{"formula": "amorphous SiO2 with 4.1 OH per 100 Å² of surface", "case": "reaction Mo(CO)6 → Mo(CO)5* + CO at a full inhibitor layer of 1,3-dimethylimidazol-2-ylidene (bound by IMe + H* → C5H9N2*; 0.7 per nm²), 1.45 nm² periodic slab, gas held at 10 Pa", "xc": "transition-state theory on HSE06-D3(BJ)//r2SCAN+rVV10", "remark": "not checked against measurements; an unconfirmed saddle; one patch of a glass that a learned potential made; the slab has a lower form; with estimated vibrations", "Arrhenius E_a of the reaction from the adsorbed state at 250 °C [eV]": 1.14, "decadic logarithm of the rate coefficient in s⁻¹ for reaction out of the adsorbed state at 250 °C": 1.4, "log10 of the reverse rate constant in s⁻¹ at 250 °C": 3.9, "log10 of the fraction of impinging molecules that react at 250 °C": -9.7}
{"formula": "amorphous Si3N4 with 4.3 NH2 and 4.3 NH per nm²", "case": "reaction [CHO2]* + Mo(CO)6 → [CHO2]Mo(CO)5* + CO at a full inhibitor layer of HCOOH (bound by HCOOH + NH2* → CHO2* + NH3; 4.3 per nm²), less one molecule per cell,, 1.16 nm² cell, gas at 10 Pa", "xc": "transition-state theory on HSE06-D3(BJ)//r2SCAN+rVV10", "remark": "not checked against measurements; its edge-sharing tetrahedra may be unusually reactive; one patch of a glass that a learned potential made; the slab has a lower form; with estimated vibrations", "Arrhenius E_a of the reaction from the adsorbed state at 250 °C [eV]": 1.28, "decadic logarithm of the rate coefficient in s⁻¹ for reaction out of the adsorbed state at 250 °C": 0.9, "log10 of the reverse rate constant in s⁻¹ at 250 °C": 6.9, "Arrhenius activation energy for desorption of the gaseous product at 250 °C [eV]": 0.16, "log10 of the desorption rate constant of the gaseous product in s⁻¹ at 250 °C": 12.9, "log10 of the fraction of impinging molecules that react at 250 °C": -9.9}